Simulation summary

Ti3Rh2Sn3 (P-62m) was studied in r²SCAN, where its electronic density of states N(E<sub>F</sub>) with SO coupling equals 0.67 per eV per atom.